DFT results

[SevenNet-0 (machine-learned potential)] osmium trioxide [Pm-3m], H substitutional on O, sublattice concentration 1/24: substitution energy = 1.03 eV
[LDA] hafnium zirconium vanadium selenide HfZr2VSe8 [C2/m]: density of states within about 0.4 eV of the Fermi energy = 0.404 states/eV per atom, spin polarisation of the electronic states near the Fermi level = 57.29 %, max. atomic spin moment m_s = 1.199 μB
[optB88-vdW] WSSe [P-6m2], neutral missing Se atom, 24-atom supercell, elemental reference states (remark: doubtful: it includes the strain energy of another functional's geometry): ΔE_f = 2.34 eV
[PBE] Fe5Ni2 [C2/m], (100) surface, 4.1 Å film (remark: doubtful: it includes the strain energy of another functional's geometry): surface energy = 2.61 J/m²
[LDA] rutile HfO2 [P42/mnm], (001) surface, 4.8 Å film: E_vac − E_VBM = 4.98 eV
[PBE] La4N2S3 [Pnnm], (100) surface, 6.8 Å film (remark: doubtful: the cells may differ in a second way, such as a distortion that only some of them made, so their differences needn't come from the stated change): surface energy = 0.66 J/m²
[GLLB-SC] W2MoS5Te [Cm], sheet, 2 layers: direction-averaged hole mass m_h (harmonic mean) = 1.397 m_e
[HSE06@PBE] silicon dioxide [Fddd], neutral missing O atom (site 2 of 2), 36-site supercell: theoretical largest spacing between adjacent energy levels near the Fermi level = 6.751 eV, theoretical E_LUMO − E_HOMO = 6.751 eV [experiment: undoped SiO2 (phase not stated): band gap 9.0 eV (indirect)]